Simulation summary

[RPBE//r2SCAN+rVV10] α-cristobalite SiO2(101) with 4.9 single silanols per nm², etch step (*O)SnF3 + HF(g) + H2O(g) → *OH + H2O(g) + SnF4(g) (HF breaking the last Sn-O back bond, with H2O as the proton's relay; once the site has reacted with 2 HF; Sn in place of the reacting Si atom; the site also has a dative bond to *OH), 1.63 nm² cell (remark: r2SCAN+rVV10 missed its lab check on barriers; a barrierless path may exist; a higher saddle may lie on the way; the saddle covers only a later part of the step): transition-state energy (relative to the separated reactants) = 0.19 eV
[HSE06-D3(BJ)//r2SCAN+rVV10] amorphous Al2O3 with 7.2 OH/nm², reaction MoF6 → MoF5* + F* at a full inhibitor layer of ethanol (bound by EtOH + OH* → C2H5O* + H2O; 5.4 per nm²), surface cell area 1.11 nm² (remark: not checked against measurements; one patch of a glass that a learned potential made; the slab has a lower form): transition-state energy (relative to the separated reactants) = 0.76 eV, activation barrier (from the adsorbed state) = 1.22 eV, shift of the transition-state energy by the inhibitor (inhibited less uninhibited surface, each at its best site) = 2.64 eV, reaction energy (from the separated reactants to the adsorbed products) = 0.33 eV
[rev-vdW-DF2//r2SCAN+rVV10] clean (0001) facet of Ru, reaction MoO2Cl2 → MoO2Cl* + Cl* at a full inhibitor layer of acetic acid (bound by AcOH → C2H3O2* + ½ H2; 7.6 per nm²), less one molecule per cell,, surface cell area 1.57 nm² (remark: not checked against measurements; from a constrained structure, not a true saddle; the top may be a constrained point on the way into the layer): transition-state energy (relative to the separated reactants) = -0.33 eV
[r2SCAN+rVV10] amorphous Si3N4 with 4.3 NH2 and 4.3 NH per nm², reaction [C5H9O2]* + HfCl4 → Cl* + [C5H9O2]HfCl3 at a full inhibitor layer of pivalic acid (bound by tBuCOOH + NH2* → C5H9O2* + NH3; 3.4 per nm²), 1.16 nm² cell (remark: not checked against measurements; from a constrained structure, not a true saddle; its edge-sharing tetrahedra may be unusually reactive; one patch of a glass that a learned potential made; the slab has a lower form): transition-state energy (relative to the separated reactants) = 3.37 eV, activation barrier (from the adsorbed state) = 3.75 eV
[rev-vdW-DF2//r2SCAN+rVV10] amorphous HfO2 with 6.7 OH/nm², reaction O-[C8H11O2Si]* + Hf(NMe2)4 → O-Hf(NMe2)3* + [C8H11O2Si]NMe2* (Hf(NMe2)4 = tetrakis(dimethylamido)hafnium) at a full inhibitor layer of trimethoxy(phenyl)silane (bound by SiPh(OMe)3 + H* → SiC8H11O2* + CH4O; 2.5 per nm²), surface cell area 1.19 nm² (remark: not checked against measurements; from a constrained structure, not a true saddle; one patch of a glass that a learned potential made): transition-state energy (relative to the separated reactants) = 3.85 eV, activation barrier (from the adsorbed state) = 4.56 eV
[optB88-vdW//r2SCAN+rVV10] clean (110) facet of W, reaction HfCl4 → HfCl3* + Cl* at a full inhibitor layer of bis(dimethylamino)dimethylsilane (bound by SiMe2(NMe2)2 → SiC4H12N* + C2H6N*; 1.3 per nm²), less one molecule per cell,, surface cell area 1.48 nm² (remark: not checked against measurements): transition-state energy (relative to the separated reactants) = -2.35 eV, activation barrier (from the adsorbed state) = 0.22 eV, shift of the transition-state energy by the inhibitor (inhibited less uninhibited surface, each at its best site) = 0.09 eV, reaction energy (from the separated reactants to the adsorbed products) = -2.44 eV
[optB88-vdW//r2SCAN+rVV10] TiN(111), with a full layer of O in the places of the next N, and H on one O in three, carrying the product of O-H* + MoO2Cl2 → O-MoO2Cl* + HCl, reaction MoO2Cl* + H2 → MoHO2* + HCl, surface cell area 0.93 nm² (remark: not checked against measurements; a structure isn't fully relaxed): transition-state energy (relative to the separated reactants) = 1.64 eV, reaction energy (from the separated reactants to the adsorbed products) = 1.10 eV, desorption energy of the gaseous product = 0.34 eV
[optB88-vdW//r2SCAN+rVV10] clean (111) facet of Cu, reaction RuCp2 → C10H9Ru* + H* (by C-H scission; RuCp2 = bis(cyclopentadienyl)ruthenium) at a full inhibitor layer of ethanol (bound by EtOH → C2H5O* + ½ H2; 4.7 per nm²), surface cell area 1.48 nm² (remark: not checked against measurements; an unconfirmed saddle; the inhibitors move aside, over an unknown barrier): transition-state energy (relative to the separated reactants) = 1.15 eV, activation barrier (from the adsorbed state) = 1.86 eV, shift of the transition-state energy by the inhibitor (inhibited less uninhibited surface, each at its best site) = 0.75 eV